According to B2GP-PLYP-D3(BJ)//ωB97X-D3(BJ), gaseous MoCl3(PMe3)2 (name: trichlorobis(trimethylphosphine)molybdenum) (remark: not checked against measurements) has a vertical ionization energy of 6.68 eV, an adiabatic ionization energy of 5.84 eV, a vertical electron affinity of 1.30 eV, an adiabatic electron affinity of 1.79 eV and an anion vertical detachment energy of 2.16 eV. According to ωB97M-V//ωB97X-D3(BJ), gaseous PH2Br (name: bromophosphine) has a vertical ionization energy of 9.95 eV. At the ωB97M-V//ωB97X-D3(BJ) level, gaseous ZnMe2(NMe3) (name: dimethyl(trimethylamine)zinc) (remark: not checked against measurements) shows a vertical ionization energy of 8.57 eV and an adiabatic ionization energy of 7.55 eV. At the B2GP-PLYP-D3(BJ)//ωB97X-D3(BJ) level, gaseous MeCH=NH (name: ethanimine) shows a vertical ionization energy of 10.24 eV and an adiabatic ionization energy of 9.40 eV. According to ωB97M-V//ωB97X-D3(BJ), gaseous GaCl2(NEtMe) (name: dichloro(ethylmethylamido)gallium) has a vertical ionization energy of 8.71 eV. At the r²SCAN-D4//ωB97X-D3(BJ) level, gaseous InCl2(OH2) (name: aquadichloroindium) (remark: not checked against measurements) shows a vertical ionization energy of 8.63 eV, an adiabatic ionization energy of 7.38 eV, a vertical electron affinity of 2.15 eV, an adiabatic electron affinity of 3.07 eV and an anion vertical detachment energy of 3.78 eV. According to CCSD(T)//ωB97X-D3(BJ), gaseous BMe(NH2)2 (name: diamino(methyl)borane) has a vertical ionization energy of 9.31 eV. According to B2GP-PLYP-D3(BJ)//ωB97X-D3(BJ), gaseous PtOF (name: fluorooxoplatinum) (remark: not checked against measurements; a ground state's spin is unsure) has a vertical ionization energy of 11.52 eV, a vertical electron affinity of 3.71 eV and an adiabatic electron affinity of 3.74 eV. According to ωB97M-V//ωB97X-D3(BJ), gaseous NbMe3 (name: trimethylniobium) (remark: not checked against measurements) has a vertical ionization energy of 6.95 eV, an adiabatic ionization energy of 6.40 eV, a vertical electron affinity of 0.37 eV, an adiabatic electron affinity of 0.71 eV and an anion vertical detachment energy of 0.90 eV. At the ωB97M-V//ωB97X-D3(BJ) level, gaseous BCl3(NHMe2) (name: trichloro(dimethylamine)boron) (remark: not checked against measurements) shows a vertical ionization energy of 10.25 eV and an adiabatic ionization energy (the cation is in loosely held pieces) of 9.20 eV. At the r²SCAN-D4//ωB97X-D3(BJ) level, gaseous SiH4 (name: silane) (remark: this method's mean absolute error is over its lab check's limit) shows a vertical ionization energy of 12.29 eV. According to ωB97M-V//ωB97X-D3(BJ), gaseous W(NtBu)2(NMe2) (name: bis(tert-butylimido)(dimethylamido)tungsten) (remark: not checked against measurements) has a vertical ionization energy of 7.18 eV, an adiabatic ionization energy of 6.64 eV, a vertical electron affinity of 1.06 eV, an adiabatic electron affinity of 1.27 eV and an anion vertical detachment energy of 1.31 eV. At the PBE0-D3(BJ)//ωB97X-D3(BJ) level, gaseous Ir(O)H2 (name: dihydridooxoiridium) (remark: not checked against measurements) shows a vertical ionization energy of 9.68 eV, an adiabatic ionization energy of 9.04 eV, a vertical electron affinity of 1.87 eV, an adiabatic electron affinity of 2.06 eV and an anion vertical detachment energy of 2.24 eV. According to r²SCAN-D4//ωB97X-D3(BJ), gaseous Ti(NMe2)4 (name: tetrakis(dimethylamido)titanium (TDMAT)) (remark: not checked against measurements) has a vertical ionization energy of 6.79 eV, an adiabatic ionization energy of 6.50 eV, an adiabatic electron affinity of 0.13 eV and an anion vertical detachment energy of 0.55 eV. At the CCSD(T)//ωB97X-D3(BJ) level, gaseous SiFBrI2 (name: bromofluorodiiodosilane) shows a vertical ionization energy of 9.82 eV and an adiabatic ionization energy of 9.58 eV. According to B2GP-PLYP-D3(BJ)//ωB97X-D3(BJ), gaseous PbOF2 (name: difluorooxolead) (remark: not checked against measurements) has a vertical ionization energy of 11.35 eV, an adiabatic ionization energy of 11.12 eV, a vertical electron affinity of 2.57 eV and an adiabatic electron affinity of 4.09 eV.